1. gaseous TeO(OH)⁻, singlet, anion of: hydroxooxotellurium: ωB97X-D3(BJ) harmonic vibrational frequency of mode 1 of 6 (ascending order) 194 1/cm, harmonic vibrational frequency of mode 2 of 6 (ascending order) 317 1/cm, harmonic vibrational frequency of mode 3 of 6 (ascending order) 525 1/cm, harmonic vibrational frequency of mode 4 of 6 (ascending order) 775 1/cm, harmonic vibrational frequency of mode 5 of 6 (ascending order) 940 1/cm, harmonic vibrational frequency of mode 6 of 6 (ascending order) 3877 1/cm
2. Si(100)-(2×1), with one OH and one H on each dimer, and every OH on the same side of the row, band of the antisymmetric Si-O stretch of O bonded to two Si (one mode per cell) at the reacting site after the step O-H* + SiMe3(NMe2) → O-SiMe3* + HNMe2, 1.2 nm² cell: GGA-PBEsol (remark: the product may have lower forms) harmonic normal-mode frequency 1002 1/cm